We ran DFT-HSE06 on Cr₂SiO₄ in Fddd, orthorhombic and found that its computed E_gap is 3.95 eV.